formula; theory; remark; reaction energy (each species adsorbed separately) [eV]
N₂* dissociation to 2 N* on Rh(211); r2SCAN+rVV10//rev-vdW-DF2; "not checked against measurements; the slab's lower magnetic state isn't used"; -0.65
CH₃N(C)CH* dissociation into CH₃NC* and CH* on Ru(0001); optB88-vdW//rev-vdW-DF2; not checked against measurements; -0.76
elementary step cyclo[CH₂CH₂CHCHCH]* → CpH* + H* over Mo(111); RPBE//rev-vdW-DF2; not checked against measurements; -0.27
bond scission of adsorbed CHNC that gives CNC* and H* on cobalt (0001); r2SCAN+rVV10//rev-vdW-DF2; not checked against measurements; 0.19